crystal	system	method	remark	harmonic frequency ω [1/cm]	harmonic vibrational frequency upon H-to-D isotopic substitution [1/cm]
alpha-cristobalite SiO2 (101) surface carrying 4.9 × 10¹⁴ single silanols/cm²	band of the C-C stretch of CH3 bonded to C (mixed with the C-C stretch of CH2 bonded to C and Si; one mode per cell) at the reacting site after the step O-H* + Si(nPr)Cl3 → O-Si(nPr)Cl2* + HCl, slab model with a cell area of 1.6 nm²	r2SCAN+rVV10	such values missed their lab check in r2SCAN+rVV10; the product may have lower forms	1047	866